With r2SCAN+rVV10, we obtain for the reaction Si-H + NH3 → Si-NH2 + H2 of one molecule with one Si-H bond in silicon-rich hydrogenated amorphous silicon nitride (SiN:H) with 13% H (modelled as Si52N56H16) (at one 1.48 Å bond picked as typical, with the attacked Si bonded to H at 1.48, N at 1.75, N at 1.77 and Si at 2.41 Å, and the leaving H to 1 Si) (remark: not checked against measurements; the glass is a bond-switching model; other bonds change too) an insertion energy of the intact molecule from the gas phase to a site beside the bond in the empty glass of -0.59 eV.
Calculations on the reaction Si-O + CH3OH → Si-OCH3 + H-O of one molecule with one Si-O bond in HfSiO4 in the amorphous state (at one 1.62 Å bond picked for a low transition state, with the attacked Si bonded to 4 O, and the leaving O to 1 Si and 2 Hf at angles of 93° and 171° to the bond) with r2SCAN on r2SCAN+rVV10 geometries (remark: not checked against measurements; a learned potential made the glass; other bonds change too; the search is unsure in glasses with a metal) yield an insertion energy of the intact molecule from the gas phase to a site beside the bond in the empty glass of -0.29 eV.